Relaxed structures from a DFT study of Co(CO)4 adsorbed on Al/Co-terminated CoAl(110) precovered with 2.2 CH3CH(CH2)CH3 per nm²

They can include metastable forms and reference structures, such as a clean host or a free molecule. Learned potentials proposed many of the starting structures, and made any amorphous part.

A slab (Al32C12Co33H18O4), relaxed in rev-vdW-DF2 with the first 32 atoms held:
99
Lattice="9.8332 0 0 -3.2777 9.2708 0 0 0 25" pbc="T T F"
Al 0 0 6
Co 2.458 0 6
Al 4.917 0 6
Co 7.375 0 6
Co -0.819 2.318 6
Al 1.639 2.318 6
Co 4.097 2.318 6
Al 6.555 2.318 6
Al -1.639 4.635 6
Co 0.819 4.635 6
Al 3.278 4.635 6
Co 5.736 4.635 6
Co -2.458 6.953 6
Al 0 6.953 6
Co 2.458 6.953 6
Al 4.917 6.953 6
Co 0.819 1.159 8.007
Al 3.278 1.159 8.007
Co 5.736 1.159 8.007
Al 8.194 1.159 8.007
Al 0 3.477 8.007
Co 2.458 3.477 8.007
Al 4.917 3.477 8.007
Co 7.375 3.477 8.007
Co -0.819 5.794 8.007
Al 1.639 5.794 8.007
Co 4.097 5.794 8.007
Al 6.555 5.794 8.007
Al -1.639 8.112 8.007
Co 0.819 8.112 8.007
Al 3.278 8.112 8.007
Co 5.736 8.112 8.007
Al 0.009 0.013 9.99
Co 2.471 0.003 9.992
Co -0.821 2.331 9.993
Al 1.639 2.318 10.005
Co 4.099 2.304 9.993
Al 6.555 2.318 10.048
Co 0.807 4.633 9.993
Al 3.268 4.622 9.991
Co 5.732 4.641 10.022
Al 8.189 4.639 10.011
Al 0 6.953 10.048
Co 2.464 6.951 10.022
Al 4.916 6.953 10.015
Co 7.369 6.955 10.022
Al 1.644 9.267 10.011
Co 4.101 9.266 10.022
Co 0.818 1.158 11.912
Co 2.459 3.478 11.912
Co 5.706 1.054 12.027
Al 8.148 1.222 12.032
Al 4.962 3.413 12.033
Co 7.404 3.581 12.028
Co -0.909 5.731 12.027
Al 1.563 5.817 12.033
Al -1.563 8.09 12.033
Co 0.908 8.176 12.027
Al 3.245 1.181 12.113
Al 0.032 3.454 12.113
Co 4.007 5.668 12.058
Al 6.456 5.864 12.111
Al 3.377 8.043 12.111
Co 5.826 8.239 12.058
C 4.543 0.264 13.67
C -1.267 4.373 13.67
C 3.754 5.315 13.813
C 6.081 8.596 13.81
H 5.615 0.591 13.87
H 7.495 4.048 13.873
H -1.327 5.488 13.877
H 1.328 8.42 13.88
Co 4.916 6.954 14.006
H 2.807 1.488 14.347
H 0.471 3.151 14.348
O 3.274 4.64 14.666
O -3.273 9.269 14.664
C 3.653 0.893 14.787
C -0.375 3.745 14.787
H 8.146 2.012 15.016
H 4.966 2.626 15.015
H 0.812 5.568 15.018
H -0.812 8.342 15.019
C 6.014 6.176 15.145
C 3.819 7.734 15.145
C 4.478 1.859 15.637
C 8.633 2.779 15.639
C 0.255 4.848 15.639
C -0.256 9.062 15.64
O 6.623 5.744 16.032
O 3.211 8.167 16.033
H 5.263 1.306 16.177
H 7.849 3.332 16.179
H -0.531 5.399 16.18
H 0.529 8.512 16.182
H 2.317 0.215 16.37
H -0.565 2.259 16.37
H 3.844 2.379 16.369
H 0.959 4.425 16.37

A slab (Al32C12Co33H18O4), relaxed in rev-vdW-DF2 with the first 32 atoms held:
99
Lattice="9.8332 0 0 -3.2777 9.2708 0 0 0 25" pbc="T T F"
Al 0 0 6
Co 2.458 0 6
Al 4.917 0 6
Co 7.375 0 6
Co -0.819 2.318 6
Al 1.639 2.318 6
Co 4.097 2.318 6
Al 6.555 2.318 6
Al -1.639 4.635 6
Co 0.819 4.635 6
Al 3.278 4.635 6
Co 5.736 4.635 6
Co -2.458 6.953 6
Al 0 6.953 6
Co 2.458 6.953 6
Al 4.917 6.953 6
Co 0.819 1.159 8.007
Al 3.278 1.159 8.007
Co 5.736 1.159 8.007
Al 8.194 1.159 8.007
Al 0 3.477 8.007
Co 2.458 3.477 8.007
Al 4.917 3.477 8.007
Co 7.375 3.477 8.007
Co -0.819 5.794 8.007
Al 1.639 5.794 8.007
Co 4.097 5.794 8.007
Al 6.555 5.794 8.007
Al -1.639 8.112 8.007
Co 0.819 8.112 8.007
Al 3.278 8.112 8.007
Co 5.736 8.112 8.007
Al 0.011 0.014 10.039
Al 1.626 2.324 9.991
Co 4.095 2.32 9.98
Al 6.548 2.305 10.013
Co 9.01 2.319 9.99
Co 0.807 4.635 9.993
Al 3.268 4.622 10.028
Co 5.716 4.649 10.028
Al 8.176 4.643 10.002
Al 4.935 6.942 10.046
Al 0.005 6.958 10.019
Co 2.484 6.951 10.016
Co 7.358 6.964 10.036
Co -0.813 9.266 9.993
Al 1.659 9.265 10.003
Co 4.12 9.254 10.014
Co 7.348 3.475 11.915
Co -0.838 5.795 11.935
Co 5.68 1.028 12.044
Co 0.885 1.215 11.976
Al 3.289 1.165 11.986
Co 2.409 3.414 11.964
Al 1.6 5.81 12.012
Co 0.892 8.169 12.021
Al 8.143 1.206 12.065
Al 4.936 3.396 12.054
Al -0.066 3.49 12.065
Co 4.008 5.68 12.12
Al -1.576 8.118 12.067
Al 3.376 8.056 12.089
Co 5.804 8.236 12.132
Al 6.557 5.787 12.2
C 1.101 2.746 13.681
H 1.115 8.237 13.674
C 1.744 9.262 13.712
H 1.14 1.634 13.869
H 2.157 3.069 13.886
C 3.925 5.228 13.884
C 6.04 8.559 13.908
H -0.384 5.286 14.095
Co 5.079 6.825 14.054
H 2.643 8.862 14.227
H 3.473 1.408 14.355
C 4.267 0.784 14.821
H -0.781 2.943 14.774
O 3.572 4.513 14.768
O 6.439 9.226 14.805
H 5.715 2.421 14.851
C 0.256 3.32 14.877
C 0.206 4.846 14.937
H 1.218 5.282 14.914
C 6.312 5.948 14.963
H -0.45 8.472 15.289
C 4.131 7.4 15.432
C 5.225 1.726 15.55
O 6.98 5.404 15.739
C 0.297 9.101 15.802
H -0.29 5.18 15.859
H 6.016 1.145 16.056
H 0.869 1.689 16.201
C 0.835 2.786 16.197
H 4.691 2.313 16.31
H 1.034 8.439 16.284
H 1.853 3.176 16.351
O 3.623 7.668 16.437
H 3.055 0.394 16.59
H 0.212 3.113 17.044

A slab (Al32C12Co33H18O4), relaxed in rev-vdW-DF2 with the first 32 atoms held:
99
Lattice="9.8332 0 0 -3.2777 9.2708 0 0 0 25" pbc="T T F"
Al 0 0 6
Co 2.458 0 6
Al 4.917 0 6
Co 7.375 0 6
Co -0.819 2.318 6
Al 1.639 2.318 6
Co 4.097 2.318 6
Al 6.555 2.318 6
Al -1.639 4.635 6
Co 0.819 4.635 6
Al 3.278 4.635 6
Co 5.736 4.635 6
Co -2.458 6.953 6
Al 0 6.953 6
Co 2.458 6.953 6
Al 4.917 6.953 6
Co 0.819 1.159 8.007
Al 3.278 1.159 8.007
Co 5.736 1.159 8.007
Al 8.194 1.159 8.007
Al 0 3.477 8.007
Co 2.458 3.477 8.007
Al 4.917 3.477 8.007
Co 7.375 3.477 8.007
Co -0.819 5.794 8.007
Al 1.639 5.794 8.007
Co 4.097 5.794 8.007
Al 6.555 5.794 8.007
Al -1.639 8.112 8.007
Co 0.819 8.112 8.007
Al 3.278 8.112 8.007
Co 5.736 8.112 8.007
Al 0.01 0.014 10.041
Co -0.82 2.32 9.992
Al 1.627 2.324 9.992
Co 4.098 2.32 9.978
Al 6.551 2.306 10.013
Co 0.809 4.634 9.994
Al 3.269 4.622 10.029
Co 5.717 4.65 10.027
Al 8.178 4.644 10.001
Co 2.484 6.949 10.018
Al 4.934 6.942 10.046
Al 0.005 6.957 10.019
Co 7.356 6.965 10.035
Co -0.815 9.264 9.992
Al 1.659 9.264 10.001
Co 4.12 9.254 10.013
Co 7.354 3.479 11.915
Co -0.837 5.795 11.93
Co 5.679 1.028 12.038
Co 0.886 1.213 11.979
Al 3.288 1.164 11.975
Co 2.412 3.413 11.965
Al 4.941 3.397 12.048
Al 1.598 5.808 12.021
Co 0.885 8.171 12.021
Al 8.143 1.21 12.061
Al -0.062 3.493 12.082
Co 4.01 5.683 12.121
Al -1.581 8.117 12.073
Al 3.369 8.059 12.089
Co 5.791 8.236 12.132
Al 6.562 5.789 12.199
C 1.128 2.727 13.679
H 1.107 8.247 13.673
C 1.801 9.23 13.706
H 1.168 1.61 13.852
H 2.192 3.041 13.871
C 3.978 5.194 13.878
C 5.955 8.599 13.909
Co 5.098 6.81 14.06
H -0.311 5.27 14.168
H 2.682 8.773 14.211
H 3.609 1.438 14.388
O 9.552 0.043 14.802
C 4.388 0.784 14.836
H 5.892 2.37 14.826
H -0.726 2.918 14.819
O 3.663 4.447 14.75
C 0.316 3.285 14.904
C 0.285 4.811 14.99
H 1.303 5.233 14.956
C 6.371 5.976 14.951
H -0.38 8.532 15.344
C 5.403 1.687 15.538
C 4.146 7.327 15.458
O 7.071 5.467 15.722
C 0.408 9.129 15.836
H -0.187 5.133 15.929
H 6.189 1.078 16.015
H 0.955 1.625 16.18
C 0.923 2.722 16.199
H 4.913 2.288 16.317
H 1.946 3.107 16.338
H 1.128 8.435 16.297
O 3.632 7.555 16.47
H 3.213 0.443 16.639
H 0.321 3.032 17.067

A slab (Al32C8Co32H18), relaxed in rev-vdW-DF2 with the first 32 atoms held:
90
Lattice="9.8332 0 0 -3.2777 9.2708 0 0 0 25" pbc="T T F"
Al 0 0 6
Co 2.458 0 6
Al 4.917 0 6
Co 7.375 0 6
Co -0.819 2.318 6
Al 1.639 2.318 6
Co 4.097 2.318 6
Al 6.555 2.318 6
Al -1.639 4.635 6
Co 0.819 4.635 6
Al 3.278 4.635 6
Co 5.736 4.635 6
Co -2.458 6.953 6
Al 0 6.953 6
Co 2.458 6.953 6
Al 4.917 6.953 6
Co 0.819 1.159 8.007
Al 3.278 1.159 8.007
Co 5.736 1.159 8.007
Al 8.194 1.159 8.007
Al 0 3.477 8.007
Co 2.458 3.477 8.007
Al 4.917 3.477 8.007
Co 7.375 3.477 8.007
Co -0.819 5.794 8.007
Al 1.639 5.794 8.007
Co 4.097 5.794 8.007
Al 6.555 5.794 8.007
Al -1.639 8.112 8.007
Co 0.819 8.112 8.007
Al 3.278 8.112 8.007
Co 5.736 8.112 8.007
Al 0.001 0.002 9.989
Co 7.366 0.016 9.999
Al 1.639 2.318 10.005
Co 4.105 2.306 9.999
Co 9.006 2.329 9.999
Al -1.64 4.636 10.023
Co 0.806 4.639 9.999
Al 3.277 4.634 9.989
Co 5.745 4.619 9.999
Co -2.44 6.95 9.999
Co 2.44 6.956 9.999
Al 4.917 6.953 10.01
Co -0.806 9.267 9.999
Al 1.64 9.27 10.023
Al 6.555 2.318 10.08
Al 0 6.953 10.08
Co 0.797 1.127 11.903
Co 2.481 3.508 11.903
Co 4.063 5.746 11.928
Co 5.77 8.161 11.928
Al 6.459 5.862 12.045
Al 3.374 8.044 12.045
Co 5.702 1.061 12.054
Al 3.225 1.195 12.094
Al 8.181 1.177 12.104
Al 0.053 3.44 12.094
Al 4.929 3.459 12.104
Co 7.409 3.574 12.054
Co -0.901 5.73 12.053
Al 1.618 5.8 12.103
Al -1.618 8.106 12.103
Co 0.9 8.177 12.053
C 4.5 0.293 13.697
C -1.222 4.343 13.697
H 5.566 0.625 13.908
H 7.545 4.011 13.908
H -1.274 5.456 13.914
H 1.274 8.45 13.914
H 2.753 1.529 14.305
H 0.525 3.107 14.305
C 3.581 0.942 14.779
C -0.303 3.694 14.779
H 8.286 1.915 15.008
H 4.825 2.721 15.007
H 0.96 5.46 15.002
H -0.96 8.447 15.002
C 4.369 1.935 15.632
C 8.742 2.701 15.632
C 0.372 4.769 15.629
C -0.372 9.138 15.629
H 5.179 1.42 16.175
H 7.932 3.216 16.176
H -0.382 5.362 16.173
H 0.382 8.545 16.173
H 2.222 0.32 16.364
H -0.435 2.21 16.368
H 3.713 2.426 16.368
H 1.055 4.316 16.364
